DFT results

1. the reaction Ir(hfac)(CO)2* + O* → Ir(CF3C(O)CC(CF3)O)(CO)2* + OH* on Ir(111), hfac: hexafluoroacetylacetonate: RPBE//rev-vdW-DF2 ΔE‡ from the separately adsorbed reactants 1.62 eV